[r2SCAN] Sc5Pt4In in P4/mmm, tetragonal: unscreened plasma energy of free electrons = 5.70 eV, least unscreened plasma energy over polarisations = 4.65 eV, lowest plasmon = 12.10 eV, plasmonic quality −ε1/ε2 at 633 nm = 0.48, sunlight absorbed by an opaque piece = 40 %, daylight through a 10 nm film = 47 %
[r2SCAN] TbIr3B2 in P6/mmm, hexagonal: unscreened plasma energy of free electrons = 4.39 eV, least unscreened plasma energy over polarisations = 3.37 eV, sunlight absorbed by an opaque piece = 44 %, daylight through a 10 nm film = 22 %, mean interband ε2 from 800 to 2500 nm = 30
[r2SCAN] AgAl3 in R-3m, rhombohedral: unscreened plasma energy of free electrons = 9.39 eV, least unscreened plasma energy over polarisations = 9.27 eV, lowest plasmon = 14.79 eV, plasmonic quality −ε1/ε2 at 633 nm = 1.2, sunlight absorbed by an opaque piece = 16 %, daylight through a 10 nm film = 11 %
[r²SCAN+rVV10] Au2InBi2 in P6_3/mmc, hexagonal: unscreened plasma energy of free electrons = 5.33 eV, least unscreened plasma energy over polarisations = 4.94 eV, lowest plasmon = 10.90 eV, plasmonic quality −ε1/ε2 at 633 nm = 0.76, sunlight absorbed by an opaque piece = 29 %, daylight through a 10 nm film = 20 %
[r²SCAN+rVV10] AgBi in P2_1/m, monoclinic: unscreened plasma energy of free electrons = 7.36 eV, least unscreened plasma energy over polarisations = 7.16 eV, lowest plasmon = 10.62 eV, plasmonic quality −ε1/ε2 at 633 nm = 0.66, sunlight absorbed by an opaque piece = 27 %, daylight through a 10 nm film = 22 %
[r2SCAN] SrLa5N6 in C2/m: unscreened plasma energy of free electrons = 2.27 eV, least unscreened plasma energy over polarisations = 1.99 eV, lowest plasmon = 1.02 eV, width of clear window above plasmon = 0.02 eV, sunlight absorbed by an opaque piece = 74 %, daylight through a 10 nm film = 67 %
[r2SCAN] NbVCu2Si4 in P4mm: unscreened plasma energy of free electrons = 1.82 eV, least unscreened plasma energy over polarisations = 1.70 eV, lowest plasmon = 19.91 eV, sunlight absorbed by an opaque piece = 47 %, daylight through a 10 nm film = 16 %, width of hyperbolic range = 0.00 eV
[r2SCAN] Rh2AuSi4 in R-3m: unscreened plasma energy of free electrons = 6.33 eV, least unscreened plasma energy over polarisations = 4.42 eV, lowest plasmon = 18.91 eV, plasmonic quality −ε1/ε2 at 633 nm = 0.26, sunlight absorbed by an opaque piece = 39 %, daylight through a 10 nm film = 39 %